With SOGGA, we obtain for Ca2HfNbSe6 (P4/mmm) (on the lattice of Sr2HfNbSe6) a DOS near EF (about ±0.2 eV) of 0.342 states/eV per atom.

With r2SCAN+rVV10, we obtain for GeIn2S4 (I-4m2) (remark: doubtful: it includes the strain energy of another functional's geometry) an E_form of -0.53 eV/atom.

Calculations on Au3InO6 (P-1) with r²SCAN (remark: doubtful: two programs disagree under PBEsol) yield a mean nearest-neighbor separation of 2.005 Å.

With evGW0@r2SCAN, we obtain for LiNaO6Ta2 (R3) (R3-ordered, unlike-pair fraction 46%) a calculated band gap Eg of 7.20 eV.

With PBEsol, we obtain for NaSe4Ti (P2_1/c) (+3% (010) biaxial strain, out-of-plane dimension fixed) a wavenumber of the lowest-lying optical phonon at the Brillouin zone centre (negative if imaginary) of 27.91 cm-1.

Calculations on Mn2NbTe6 (C2/m) with rVV10 yield a DOS near EF (about ±0.2 eV) of 0.474 states/eV per atom, an electron spin polarization in an energy window around EF of -37.19 % and a highest spin moment of any atom of 2.582 Bohr magnetons.

Calculations on Hf2Se10Sn3 (C2/m) (-0.75% biaxial strain parallel to (001)) with r2SCAN+D3(BJ) yield a d_max from Se to its first coordination shell of 2.755 Å and a strain along the (001) plane normal of 0.457 %.

With PET-OMat-S (machine-learned potential), we obtain for ScCo2TaO6 (R3) (remark: without LO-TO splitting) a highest optical phonon frequency at Γ of 745 cm-1.

Calculations on InKS2 (C2) with PET-MAD-S 1.6 (machine-learned potential) (remark: without LO-TO splitting) yield a highest optical phonon frequency at Γ of 352 cm-1.

Calculations on AgF6RuTl (F-43m) with r²SCAN yield a magnetic moment per atom of 0.22 μ_B/atom.

With PBEsol, we obtain for Cd2GeP4Sn (Ama2) a cell volume per atom of 23.9 Å³ per atom.

Calculations on Co2ErZr (P4/mmm) with PBEsol yield a DOS near EF (about ±0.2 eV) of 2.064 states/eV per atom, a mean Fermi speed of 1.067 10⁵ m/s, an electron spin polarization in an energy window around EF of -70.81 % and a highest spin moment of any atom of 2.566 Bohr magnetons.

Calculations on CoNi5 (P2/m) with PBEsol yield a shortest Co–neighbor distance in the first coordination shell of 2.434 Å and a d_max from Co to its first coordination shell of 2.449 Å.

With rev-vdW-DF2, we obtain for AuP2Sn4 (C2/m) a calculated band gap Eg of 0.00 eV.

Calculations on GePd5 (C2/m) with MS-PBEl yield a DOS near EF (about ±0.4 eV) of 0.752 states/eV per atom.

Calculations on Pt4AgPdSi2 (Cm) with HSE12s+SOC yield a calculated band gap Eg of 0.00 eV.

Calculations on Mo2STe7V2 (P3m1) (uniaxial [0001] strain of +1%) with HSE06+D3(BJ) yield a highest spin moment of any atom of 1.417 Bohr magnetons.

With PBEsol, we obtain for AlCo2Nd2 (Immm) (at 20 GPa) a cell volume per atom of 15.1 Å³ per atom.

With r2SCAN0, we obtain for Br5ClRb2Ti (I4mm) a calculated lowest direct band-gap energy E_dir of 3.732 eV and a median energy of optical transitions of 10.14 eV.

Calculations on Li3O4V (P2/c) with PBEsol yield a hole conductivity effective mass (directional harmonic mean) of 1.341 mₑ.

With r²SCAN, we obtain for Fe5Ga2Ge (I4/mmm) a calculated band gap Eg of 0.00 eV.

With LDA, we obtain for FeNiPd2 (P2/m) (at 4 GPa) a DOS near EF (about ±0.2 eV) of 1.019 states/eV per atom, a mean Fermi speed of 2.927 10⁵ m/s, an electron spin polarization in an energy window around EF of -68.56 % and a highest spin moment of any atom of 2.937 Bohr magnetons.

Calculations on FeP2Ta6 (P-62m) with HSE12s+SOC yield a DOS near EF (about ±0.2 eV) of 0.562 states/eV per atom.

With MN12-SX, we obtain for Al2SeSCl2 (Pm) (-1.2% uniaxial strain along [010]) a calculated lowest direct band-gap energy E_dir of 4.902 eV and a median energy of optical transitions of 8.844 eV.

With r²SCAN, we obtain for B2CRh2Y (I4/mmm) a wavenumber of the lowest-lying optical phonon at the Brillouin zone centre (negative if imaginary) of 105.2 cm-1.

Calculations on ordered Hf0.75Zr0.25Fe2 (R3m) with PBEsol yield a calculated band gap Eg of 0.00 eV.

With HSE06, we obtain for Y5CoHg4 (P4/mmm) (at 0.5 GPa) a magnetic moment per atom of 0.07 μ_B/atom.

With PBEsol, we obtain for Fe2Co2Al (R-3m) a DOS near EF (about ±0.2 eV) of 0.569 states/eV per atom, an electron spin polarization in an energy window around EF of -23.47 %, a highest spin moment of any atom of 2.396 Bohr magnetons, a magnetocrystalline anisotropy energy (MAE, easy axis positive) of 0.088 meV/atom, a magnetocrystalline anisotropy energy density (positive for an easy axis) of 1.267 MJ/m³ and a μ_orb of the most magnetic element of 0.051 Bohr magnetons.

Calculations on BaLaMn2S5 (P4/mmm) (+1.5% biaxial strain in the (001) plane, other dimensions held) with HSE06 yield a calculated band gap Eg of 0.00 eV.

Calculations on Bi4GeS7 (Cm) with LDA (remark: doubtful: it includes the strain energy of another functional's geometry) yield an E_form of -0.48 eV/atom.

With r²SCAN, we obtain for Ge5Nb2SiTa (C2) (-2.4% biaxial strain parallel to (001)) a lattice parameter a of 4.827 Å, a cell parameter along the b axis of 8.359 Å, a unit-cell parameter c of 6.790 Å, a crystallographic density Dx of 9.188 g/cm3, a mean nearest-neighbor separation of 2.632 Å and a shortest Nb–neighbor distance in the first coordination shell of 2.639 Å.

Calculations on AgK5O2Po (P4/mmm) with PET-MAD-S 1.6 (machine-learned potential) yield a wavenumber of the lowest-lying optical phonon at the Brillouin zone centre (negative if imaginary) of 53.36 cm-1.